Simulation summary

Q: What does r2SCAN give for MgPt5Zn4 [P4/mmm]?
A: The reflectivity for light of wavelength 450 nm is 52 %, the reflectivity for light of wavelength 550 nm is 57 %, the reflectivity for light of wavelength 633 nm is 60 % and the reflectivity for light of wavelength 650 nm is 61 %.

Q: What does r2SCAN give for MnCoIr6 [P4/mmm, no. 123]?
A: The reflectivity for light of wavelength 450 nm is 73 %, the reflectivity for light of wavelength 550 nm is 70 %, the reflectivity for light of wavelength 633 nm is 70 % and the reflectivity for light of wavelength 650 nm is 70 %.

Q: What does r2SCAN give for SrRuIrSn2 [P4/nmm, no. 129]?
A: The reflectivity for light of wavelength 450 nm is 50 %, the reflectivity for light of wavelength 550 nm is 58 %, the reflectivity for light of wavelength 633 nm is 61 % and the reflectivity for light of wavelength 650 nm is 60 %.

Task: estimate the r2SCAN result for La3Ag2Ga7 [R-3m, no. 166].
Answer: reflectivity for light of wavelength 450 nm 62 %, reflectivity for light of wavelength 550 nm 63 %, reflectivity for light of wavelength 633 nm 62 % and reflectivity for light of wavelength 650 nm 63 %

Q: What does r²SCAN+rVV10 give for SrZrSb2 [R3m, no. 160]?
A: The reflectivity for light of wavelength 450 nm is 39 %, the reflectivity for light of wavelength 550 nm is 32 %, the reflectivity for light of wavelength 633 nm is 31 % and the reflectivity for light of wavelength 650 nm is 32 %.

Q: What does r2SCAN give for Pt2MnAl [P4/mmm]?
A: The reflectivity for light of wavelength 450 nm is 53 %, the reflectivity for light of wavelength 550 nm is 54 %, the reflectivity for light of wavelength 633 nm is 58 % and the reflectivity for light of wavelength 650 nm is 59 %.

Q: What does r2SCAN give for TaNb3Ni2 [Fmm2, no. 42]?
A: The reflectivity for light of wavelength 450 nm is 55 %, the reflectivity for light of wavelength 550 nm is 59 %, the reflectivity for light of wavelength 633 nm is 63 % and the reflectivity for light of wavelength 650 nm is 63 %.

Task: estimate the r2SCAN result for PdCuGa [C2/m, no. 12].
Answer: reflectivity for light of wavelength 450 nm 46 %, reflectivity for light of wavelength 550 nm 57 %, reflectivity for light of wavelength 633 nm 61 % and reflectivity for light of wavelength 650 nm 62 %